compound  symmetry  lab value  method  formation energy from the elements [eV per atom]
cubic TiTaMn2  Fm-3m  -  r2SCAN  -0.1
monoclinic SrTa3O4  C2/m  -  r2SCAN  -2.5
tetragonal Ti5Cu8Ga3  P4/mmm  -  r2SCAN  -0.2
hexagonal WRe2C2  P63/mmc  -  r2SCAN  -0.1
CoHf2O5  Cmc21  -  r2SCAN+U  -3.1
monoclinic Zr4TaNbN6  Pm  -  r2SCAN  -1.7
orthorhombic BaC2  Cmce  BaC2 (I4/mmm): formation enthalpy -17.7 kcal/mol, or -0.256 eV/atom (298 K)  r2SCAN  -0.1
orthorhombic BeBrCl  Cmc21  -  rev-vdW-DF2  -1.3